{"compound": "BNH5Cl", "space_group": "Cmc21", "method": "r2SCAN+D3(BJ)", "median photon energy of the optical transitions [eV]": 11.27}
{"compound": "B7P2AsSb4", "space_group": "R3m", "method": "LDA", "theoretical Eg^dir [eV]": 0.809}
{"compound": "CdSn2Se2Te", "space_group": "Fmm2", "system": "on the lattice of GeSn2Se2Te", "method": "r²SCAN", "near-Fermi-level density of states (DOS, window half-width ≈ 0.2 eV) [states/eV per atom]": 0.182}
{"compound": "C18H19F2FeN6O3S2", "space_group": "Cc", "method": "optPBE-vdW", "largest on-site spin moment [μB]": 0.837}
{"compound": "Ag4Bi", "space_group": "C2/m", "system": "on the lattice of Ag4Sn", "method": "MS-PBEl", "near-Fermi-level density of states (DOS, window half-width ≈ 0.2 eV) [states/eV per atom]": 0.257}
{"compound": "Sc4PTe4", "space_group": "I4/m", "method": "PET-OMat-S (machine-learned potential)", "remark": "without LO-TO splitting", "highest Γ-point phonon frequency [1/cm]": 322}
{"compound": "RbAuF6", "space_group": "R-3m", "method": "optB88-vdW", "remark": "without LO-TO splitting", "highest Γ-point phonon frequency [1/cm]": 584}
{"compound": "Cd2FeO3Cl", "space_group": "P4/nmm", "method": "rev-vdW-DF2", "theoretical band gap [eV]": 0.00}
{"compound": "TaMn2In", "space_group": "P4/mmm", "method": "PET-OMat-S (machine-learned potential)", "stiffness matrix element C44 [GPa]": 72.67, "Poisson's ratio (Voigt–Reuss–Hill average)": 0.252, "vL (polycrystal) [km s⁻¹]": 3.799, "polycrystalline transverse sound velocity [km s⁻¹]": 2.188, "ΘD (elastic) [K]": 287.9}
{"compound": "C14H16N2S6", "space_group": "P-1", "system": "at 4 GPa", "method": "HSE06+D3(BJ)", "theoretical band gap [eV]": 1.56}
{"compound": "Tl2Pd3Se4", "space_group": "Fmmm", "method": "LDA", "remark": "doubtful: it includes the strain energy of another functional's geometry", "E_f [eV per atom]": -0.32}
{"compound": "ScZn3AlO6", "space_group": "R3m", "system": "at 3 GPa", "method": "r²SCAN", "me* [m_0]": 0.37}
{"compound": "CoAgAl5", "space_group": "R3m", "method": "EAM (force field)", "remark": "doubtful: it relaxed to a cell whose proportions differ from the given one's by over 8%; without LO-TO splitting", "highest Γ-point phonon frequency [1/cm]": 298}
{"compound": "orthorhombic HgO", "system": "-1.6% biaxial strain in the (010) plane", "method": "rev-vdW-DF2", "E_strain [meV/atom]": 3.385, "⟨σ∥⟩ (tension positive) [GPa]": -1.981}
{"compound": "Ti10ON", "space_group": "P-1", "system": "+2% uniaxial strain along [001], other dimensions held", "method": "GGA-PBEsol", "near-Fermi-level density of states (DOS, window half-width ≈ 0.4 eV) [states/eV per atom]": 0.905, "E_strain [meV/atom]": 4.583, "applied uniaxial stress (σ > 0 for tension) [GPa]": 4.857}
{"compound": "K3SbBr6", "space_group": "Fm-3m", "method": "WC", "volume [Å^3/atom]": 38.3}